Calculated properties

crystal; space group; system; method; remark; E_surf [J/m^2]
TiVMoPt; F-43m; (110) surface, 8.7 Å film; DFT-PBEsol; -; 2.50
AuMg2Rh(110) slab; Fm-3m; film 4.5 angstroms in thickness; MS1; doubtful: it includes the strain energy of another functional's geometry; 1.24
La2Sb(001) slab; Pnma; film 10.5 angstroms in thickness; DFT-PBEsol; -; 0.93
Cu2Si2Yb(100) slab; I4/mmm; film 5.9 angstroms in thickness; DFT-PBEsol; -; 1.71
RhZn2Ga; P63/mmc; (11-20) surface, 10.4 Å film; r²SCAN+SOC; doubtful: it includes the strain energy of another functional's geometry; 1.26
Au3Ga2Y(100) slab; C2/m; film 22.9 angstroms in thickness; DFT-PBEsol; -; 1.17
Al3Co2Ti(110) slab; P4/mmm; film 6.0 angstroms in thickness; MACE-MPA-0 (machine-learned potential); -; 1.88
BiInSn(11-20) slab; P3m1; film 6.8 angstroms in thickness; DFT (r2SCAN); -; 0.21